First-principles data

## lithium metatantalate (LiTaO3) (P4/mbm, no. 127)
r2SCAN shifted to the HSE06 gap results
direct absorption onset at α = 1 μm⁻¹: 4.73 eV
calculated energy difference ΔE (absorption onset minus band gap): 0.85 eV
direct absorption onset at α = 10 μm⁻¹: 4.81 eV
direct contribution to the absorption coefficient at 589 nm: 0.00 per μm
maximum theoretical PV efficiency for a 0.5-micrometer-thick absorber (direct absorption only): 0.0 %